## Bi3SbTe6, neutral Bi vacancy (site 1 of 3) in a sheet, 20-atom simulation cell, with respect to the elemental phases
DFT (PBE) results
remark: doubtful: the cell, or its vacuum, may be too small for this result
E_form: 1.9 eV

## MnCrO4 [Cmmm], neutral Mn on the Cr site, 24-atom simulation cell, with respect to the elemental phases
DFT (PBE) results
E_form: 0.5 eV

## TiBe12 [I4/mmm], neutral Be vacancy (14-fold site), in the beryllium-rich limit, using a cell of 52 atoms
DFT (PBE) results
E_form: 1.5 eV

## NiCo2S4 [I41/amd], neutral S-on-Ni antisite, 28-atom cell, from the pure elements
DFT-LDA results
remark: doubtful: it includes the strain energy of another functional's geometry
E_form: 2.9 eV

## Al2GaB3N6 [Cm], neutral N vacancy (next to 2 Al and 2 B), 36-atom simulation cell, with respect to the elemental phases
PET-OMat-S+D3(BJ) (machine-learned potential) results
E_form: 3.5 eV

## WSiC2 [P3m1], neutral Si on the W site (site 2 of 3), 48-atom simulation cell, with respect to the elemental phases
r2SCAN meta-GGA results
E_form: -0.8 eV

## ferroelectric TaLiO3, neutral Ta on the Li site, 40-atom simulation cell, with respect to the elemental phases
SevenNet-l3i5 (machine-learned potential) results
E_form: 3.9 eV

## δ-GaSe [P63mc], neutral Se vacancy (site 3 of 4), 48-atom cell, Ga-rich
PET-OMat-S+D3(BJ) (machine-learned potential) results
E_form: 1.7 eV

## VNb2Ta3N6 [P3], neutral Nb vacancy (6-fold site), 36-atom simulation cell, with respect to the elemental phases
revPBE results
remark: doubtful: it includes the strain energy of another functional's geometry
E_form: 3.8 eV

## AlInScN3 [P3m1], neutral In on the Al site, 24-atom simulation cell, with respect to the elemental phases
PET-OMat-S (machine-learned potential) results
E_form: 3.3 eV

## Hf2YLaO7 [Imma], neutral Hf on the La site, 44-atom simulation cell, with respect to the elemental phases
DFT (PBEsol) results
E_form: 2.6 eV

## GeBiSb3Te7 [P3m1], neutral Sb vacancy (site 2 of 3), 36-atom simulation cell, with respect to the elemental phases
rev-vdW-DF2 results
E_form: 1.7 eV

## ScInN2 [Amm2], neutral Sc-on-In antisite (site 2 of 3), 24-atom cell, from the pure elements
MACE-MPA-0+D3(BJ) (machine-learned potential) results
E_form: -4.7 eV

## Al4NiPt3 [R3], neutral Ni vacancy, 32-atom simulation cell, with respect to the elemental phases
PET-OMat-S (machine-learned potential) results
E_form: 1.2 eV

## MoWGeSi3 [P4mm], neutral Ge on the Mo site, 24-atom simulation cell, with respect to the elemental phases
PET-OMat-S (machine-learned potential) results
E_form: 4.8 eV

## rhombohedral BiAlO3 [R3c], neutral H interstitial, 40-atom cell, from the pure elements
DFT (PBEsol) results
E_form: 2.1 eV

## ReMo3S7Te [P3m1], neutral S vacancy (site 6 of 7), 36-atom simulation cell, with respect to the elemental phases
r²SCAN+rVV10 results
E_form: 3.3 eV

## Al2Cu [P-3m1], neutral Al vacancy, under +2% of biaxial strain in the (0001) plane ({111} on the underlying cubic axes), 27-atom cell, Al-rich
SevenNet-l3i5 (machine-learned potential) results
E_form: 0.8 eV

## NbTaY2O8 [C2], neutral Y vacancy (site 1 of 2), 24-atom simulation cell, with respect to the elemental phases
DFT (PBEsol) results
E_form: 14.8 eV

## AlGaInSb3 [Cm], neutral Cu interstitial, 36-atom simulation cell, with respect to the elemental phases
DFT-LDA results
remark: doubtful: it includes the strain energy of another functional's geometry
E_form: 1.8 eV

## Cu2SrSb2 [P4/nmm], neutral Cu vacancy (4-fold site), 30-atom simulation cell, with respect to the elemental phases
PET-OMat-S (machine-learned potential) results
E_form: 0.1 eV

## alpha-Zr, neutral Zr vacancy, 36-atom simulation cell, with respect to the elemental phases
MEAM (force field) results
E_form: 2.1 eV
experiment: Zr (β (bcc), Im-3m): vacancy formation energy 1.75 eV

## In2NAs [R3m], neutral In on the As site, 28-atom simulation cell, with respect to the elemental phases
PET-OMAD-S (machine-learned potential) results
E_form: 0.2 eV

## SnGe2Si3N8 [Pm], neutral N vacancy (site 8 of 8), 28-atom simulation cell, with respect to the elemental phases
MACE-MPA-0 (machine-learned potential) results
E_form: 4.4 eV